Crystal & Space group & System & Theory & Result & measured \\
\hline
Zr$_{3}$O$_{2}$ & No. 178 & - & DFT-r2SCAN & net magnetic moment 0.0 μB/atom & - \\
NaLiRuNbO6 & Pc & - & DFT-r2SCAN & density 4.91 g/cm³; energy above competing phases 50 meV/atom; cohesive energy 5.30 eV/atom & - \\
SrV$_{2}$O$_{5}$ & No. 19 & - & r2SCAN+U & formation energy -2.8 eV/atom & - \\
LiCa$_{6}$Ni$_{5}$N$_{6}$ & No. 10 & - & DFT-r2SCAN & volume 15 Å³/atom & - \\
Sb$_{2}$Se$_{2}$S & No. 166 & - & r2SCAN+D4 & volume 26 Å³/atom & - \\
CuInTe$_{2}$ & No. 26 & - & r2SCAN+rVV10 & density 6.04 g/cm³; cohesive energy 3.27 eV/atom & CuInTe2 (I-42d): cohesive energy 2.78 eV per atom (heat of atomization); CuInTe2 (chalcopyrite, I-42d): density 6.1 g/cm³ \\
AgCu$_{2}$AsO$_{4}$ & No. 121 & - & r2SCAN+rVV10 & volume 12 Å³/atom & - \\
OsReCN3 & P21 & - & DFT-r2SCAN & bulk modulus 381 GPa & - \\
CaFeSn3 & Pm-3n & (111) surface & DFT-r2SCAN & surface energy 0.8 J/m2 & - \\
IrV$_{2}$O$_{5}$ & No. 6 & - & r2SCAN+U & volume 10 Å³/atom & - \\
Mn$_{5}$TeCl$_{9}$ & No. 18 & - & r2SCAN+rVV10 & volume 22 Å³/atom & - \\
BaPdIn4 & Cmcm & - & DFT-r2SCAN & density 7.46 g/cm³; energy above competing phases 28 meV/atom; cohesive energy 3.18 eV/atom; states at Fermi level 0.36 per eV per atom & - \\